Simulation summary

amorphous InGaZnO4 with a low mass density of 5.53 g cm⁻³, O atom (neighbours In at 2.05 Å (which has 5 O), In at 2.11 Å (4 O), In at 2.12 Å (6 O); 3.26 Å from the defect) at an O vacancy (charge +1; the missing O was bonded to 3 In and 1 Ga; nearest metals In at 1.8 Å, Ga at 2.0 Å, In at 2.5 Å, In at 2.6 Å and Zn at 3.2 Å)
functional: HSE06 on r2SCAN geometries
remark: a learned potential made the glass; this form is never the stable one in HSE06
atomic s spin population ρs in the PAW sphere: 0.005 electrons
p spin population ρp inside the atom's PAW sphere: 0.058 electrons

amorphous In-Ga-Zn oxide (In:Ga:Zn = 1:3:6), Zn atom (neighbours O at 1.98, 1.98, 1.99 and 2.06 Å; nearest metal Zn at 2.86 Å; 1.88 Å from the defect) at an O vacancy (charge +1; the missing O was bonded to 2 Ga and 2 Zn; nearest metals Ga at 1.8 Å, Zn at 1.9 Å, Ga at 2.4 Å, Zn at 2.4 Å and Ga at 3.5 Å)
functional: DFT (r2SCAN)
remark: a learned potential made the glass; this form is never the stable one in HSE06
atomic s spin population ρs in the PAW sphere: 0.002 electrons
p spin population ρp inside the atom's PAW sphere: 0.004 electrons
d-orbital spin population in the atom's PAW sphere: 0.008 electrons

amorphous In-Ga oxide (In:Ga = 1:1), H atom (neighbours In at 1.95 Å (which has 5 O); nearest O at 2.05 and 2.26 Å) with the most spin in its sphere at interstitial H (charge 0; as H on metal; nearest metals In at 1.9 Å, Ga at 2.3 Å, In at 2.5 Å, Ga at 2.9 Å and In at 3.1 Å)
functional: HSE06 on r2SCAN geometries
remark: a learned potential made the glass; the structure isn't a minimum in HSE06; this form is never the stable one in HSE06
atomic s spin population ρs in the PAW sphere: 0.256 electrons

amorphous InGaZnO_x (In/Ga/Zn molar ratio 1/1/4), In atom (neighbours O at 2.07, 2.12, 2.20, 2.25, 2.39 and 2.57 Å; nearest metal Zn at 3.11 Å; 3.91 Å from the defect) at an O vacancy holding two H (charge +1; as two H on metals; the missing O was bonded to 2 In and 2 Zn; nearest metals Zn at 2.0 Å, In at 2.0 Å, Zn at 2.2 Å, In at 2.9 Å and Ga at 3.0 Å)
functional: LAK on r2SCAN geometries
remark: a learned potential made the glass; the structure isn't a minimum in HSE06; this form is never the stable one in HSE06
atomic s spin population ρs in the PAW sphere: -0.002 electrons
p spin population ρp inside the atom's PAW sphere: -0.001 electrons
d-orbital spin population in the atom's PAW sphere: 0.001 electrons

amorphous oxide of In and Ga in the atomic ratio 3:1, In atom (neighbours O at 2.07, 2.07, 2.16, 2.29 and 2.29 Å; nearest metal Ga at 3.01 Å; 2.13 Å from the defect) at an O vacancy (charge +1; the missing O was bonded to 2 In and 1 Ga; nearest metals Ga at 1.8 Å, In at 2.1 Å, In at 2.7 Å, In at 2.9 Å and In at 3.7 Å)
functional: DFT (r2SCAN)
remark: a learned potential made the glass; this form is never the stable one in HSE06
atomic s spin population ρs in the PAW sphere: 0.011 electrons
p spin population ρp inside the atom's PAW sphere: 0.016 electrons
d-orbital spin population in the atom's PAW sphere: 0.013 electrons

amorphous In-Zn oxide (In:Zn = 2:1), In atom (neighbours O at 2.09, 2.13 and 2.15 Å; H at 2.02 Å; nearest metal Zn at 2.96 Å; 1.73 Å from the defect) with the most spin in its sphere at an O vacancy holding one H (charge 0; as H on metal; the missing O was bonded to 3 In; nearest metals In at 1.7 Å, Zn at 2.4 Å, In at 2.5 Å, Zn at 2.5 Å and Zn at 3.2 Å)
functional: DFT (r2SCAN)
remark: a learned potential made the glass; the structure isn't a minimum in HSE06; it may ionize in a larger cell; this form is never the stable one in HSE06
atomic s spin population ρs in the PAW sphere: 0.106 electrons
p spin population ρp inside the atom's PAW sphere: 0.102 electrons
d-orbital spin population in the atom's PAW sphere: 0.004 electrons

amorphous oxide of Ga and Zn in the atomic ratio 2:1, O atom (neighbours Ga at 1.89 Å (which has 3 O), Ga at 1.89 Å (4 O), Ga at 1.89 Å (3 O); 2.65 Å from the defect) at an O vacancy holding one H (charge 0; as H on metal; the missing O was bonded to 2 Ga and 1 Zn; nearest metals Zn at 1.9 Å, Ga at 2.0 Å, Ga at 2.5 Å, Ga at 2.7 Å and Ga at 3.2 Å)
functional: HSE06 on r2SCAN geometries
remark: a learned potential made the glass; this form is never the stable one in HSE06
atomic s spin population ρs in the PAW sphere: 0.009 electrons
p spin population ρp inside the atom's PAW sphere: 0.081 electrons

Ga2O3 (amorphous), Ga atom (neighbours O at 1.84, 1.86, 1.86, 1.94 and 2.10 Å; nearest metal Ga at 2.87 Å; 4.7 Å from the defect) at an O vacancy holding one H (charge 0; as H on metal; the missing O was bonded to 3 Ga; nearest metals Ga at 1.4 Å, Ga at 1.8 Å, Ga at 2.6 Å, Ga at 3.4 Å and Ga at 3.5 Å)
functional: HSE06 on r2SCAN geometries
remark: a learned potential made the glass; this form is never the stable one in HSE06
atomic s spin population ρs in the PAW sphere: 0.003 electrons
p spin population ρp inside the atom's PAW sphere: 0.004 electrons
d-orbital spin population in the atom's PAW sphere: 0.001 electrons

amorphous InGaZnO_x (In/Ga/Zn molar ratio 3/1/2), In atom (neighbours O at 2.05, 2.10, 2.11, 2.19 and 2.21 Å; nearest metal Zn at 2.98 Å; 5.01 Å from the defect) at an O vacancy holding one H (charge 0; as H on metal; the missing O was bonded to 3 In and 1 Ga; nearest metals In at 2.0 Å, Ga at 2.1 Å, In at 2.2 Å, In at 2.3 Å and Zn at 3.2 Å)
functional: HSE06 on r2SCAN geometries
remark: a learned potential made the glass; it may ionize in a larger cell; this form is never the stable one in HSE06
atomic s spin population ρs in the PAW sphere: 0.002 electrons
p spin population ρp inside the atom's PAW sphere: 0.002 electrons
d-orbital spin population in the atom's PAW sphere: 0.000 electrons

amorphous InGaZnO_x (In/Ga/Zn molar ratio 3/2/1), In atom (neighbours O at 2.05, 2.10, 2.11, 2.18 and 2.38 Å; nearest metal In at 3.10 Å; 3.86 Å from the defect) at an O vacancy (charge +1; the missing O was bonded to 2 In and 1 Ga; nearest metals In at 1.8 Å, In at 2.1 Å, Ga at 2.3 Å, In at 3.0 Å and Ga at 3.4 Å)
functional: DFT (r2SCAN)
remark: a learned potential made the glass; it may ionize in a larger cell; this form is never the stable one in HSE06
atomic s spin population ρs in the PAW sphere: 0.002 electrons
p spin population ρp inside the atom's PAW sphere: 0.000 electrons
d-orbital spin population in the atom's PAW sphere: 0.000 electrons

amorphous InGaZnO_x (In/Ga/Zn molar ratio 3/1/1), O atom (neighbours In at 2.09 Å (which has 4 O), In at 2.21 Å (6 O), In at 2.26 Å (6 O), In at 2.27 Å (4 O); 2.47 Å from the defect) at an O vacancy (charge +1; the missing O was bonded to 2 In and 2 Zn; nearest metals Zn at 1.7 Å, In at 2.1 Å, Zn at 2.3 Å, In at 2.4 Å and In at 3.8 Å)
functional: LAK on r2SCAN geometries
remark: a learned potential made the glass; it may ionize in a larger cell; this form is never the stable one in HSE06
atomic s spin population ρs in the PAW sphere: 0.009 electrons
p spin population ρp inside the atom's PAW sphere: 0.069 electrons

amorphous oxide of In and Zn in the atomic ratio 1:5, O atom (neighbours Zn at 1.96 Å (which has 4 O), Zn at 1.98 Å (4 O), Zn at 1.99 Å (4 O), In at 2.21 Å (4 O); 3.1 Å from the defect) at an O vacancy (charge +1; the missing O was bonded to 1 In and 3 Zn; nearest metals Zn at 2.0 Å, In at 2.0 Å, Zn at 2.3 Å, Zn at 2.4 Å and Zn at 3.6 Å)
functional: LAK on r2SCAN geometries
remark: a learned potential made the glass; this form is never the stable one in HSE06
atomic s spin population ρs in the PAW sphere: 0.004 electrons
p spin population ρp inside the atom's PAW sphere: 0.046 electrons

amorphous InGaZnO_x (In/Ga/Zn molar ratio 1/2/1), In atom (neighbours O at 2.08, 2.10, 2.15, 2.16 and 2.18 Å; nearest metal In at 3.04 Å; 2.23 Å from the defect) at an O vacancy (charge +1; the missing O was bonded to 2 In, 1 Ga and 1 Zn; nearest metals Zn at 2.1 Å, In at 2.2 Å, In at 2.3 Å, Ga at 2.5 Å and In at 3.3 Å)
functional: DFT (r2SCAN)
remark: a learned potential made the glass; this form is never the stable one in HSE06
atomic s spin population ρs in the PAW sphere: 0.009 electrons
p spin population ρp inside the atom's PAW sphere: 0.006 electrons
d-orbital spin population in the atom's PAW sphere: 0.004 electrons

amorphous oxide of In and Ga in the atomic ratio 2:1, In atom (neighbours O at 2.12, 2.12, 2.16, 2.24, 2.27 and 2.38 Å; nearest metal In at 3.18 Å; 6.56 Å from the defect) at an O vacancy holding one H (charge 0; as H on metal; the missing O was bonded to 2 In and 1 Ga; nearest metals Ga at 1.9 Å, In at 2.2 Å, In at 2.3 Å, In at 3.4 Å and In at 3.5 Å)
functional: HSE06 on r2SCAN geometries
remark: a learned potential made the glass; this form is never the stable one in HSE06
atomic s spin population ρs in the PAW sphere: 0.002 electrons
p spin population ρp inside the atom's PAW sphere: 0.001 electrons
d-orbital spin population in the atom's PAW sphere: 0.001 electrons

amorphous InGaZnO_x (In/Ga/Zn molar ratio 1/4/1), O atom (neighbours Ga at 1.83 Å (which has 3 O), Ga at 1.86 Å (4 O), Zn at 1.98 Å (4 O); 3.03 Å from the defect) at an O vacancy holding two H (charge +1; as H2; the missing O was bonded to 3 Ga; nearest metals Ga at 1.9 Å, Ga at 2.4 Å, Ga at 2.8 Å, Ga at 3.0 Å and Ga at 3.2 Å)
functional: LAK on r2SCAN geometries
remark: a learned potential made the glass; this form is never the stable one in HSE06
atomic s spin population ρs in the PAW sphere: 0.007 electrons
p spin population ρp inside the atom's PAW sphere: 0.056 electrons

amorphous oxide of In and Ga in the atomic ratio 1:5, O atom (neighbours Ga at 1.77 Å (which has 3 O), Ga at 1.78 Å (4 O); 2.85 Å from the defect) at an O vacancy holding two H (charge +1; as H2; the missing O was bonded to 1 In and 2 Ga; nearest metals Ga at 1.9 Å, Ga at 2.2 Å, In at 2.4 Å, Ga at 3.3 Å and Ga at 3.6 Å)
functional: DFT (r2SCAN)
remark: a learned potential made the glass; this form is never the stable one in HSE06
atomic s spin population ρs in the PAW sphere: 0.003 electrons
p spin population ρp inside the atom's PAW sphere: 0.071 electrons